Compound & Symmetry & System & Method & Result \\
\hline
AgMo4Na3O12 & Im-3, no. 204 & - & DFT (r2SCAN) & volume 11.4 Å3/atom \\
Ra4PdPt4Cd & C2/m & - & linear response in r2SCAN & electron-phonon coupling constant λ (r2SCAN) 0.14 \\
CsCuLaTe3 & Cmcm, no. 63 & - & optB86b-vdW & volume 36.5 Å3/atom \\
Al4CuPt2 & R-3m, no. 166 & wavelength: 800, thickness: 10 & PBEsol, from the optical spectrum & plasma frequency of the conduction electrons 7.15 eV \\
NbS2 & R-3m, no. 166 & (0001) surface plane & r2SCAN+rVV10 & E_surf 0.19 J/m2 \\
B2Cs2O12RbTa3 & Cm, no. 8 & - & PBE0 & magnetic moment per atom 0.00 μB/atom \\
Zr5ReOs4 & R-3m & - & DFT (PBEsol) & compression modulus 223 GPa \\
TiNb4MoSn2 & P-4m2 & - & DFT (r2SCAN) & logarithmic average phonon frequency ω_log in r2SCAN 14.2 meV; clean-limit London penetration depth (r2SCAN) 111 nm; clean-limit coherence length 3 nm; relative spread of the superconducting gap Δk across the Fermi surface in r2SCAN 37 %; electron–phonon coupling constant times mean square phonon energy in r2SCAN 555 meV² \\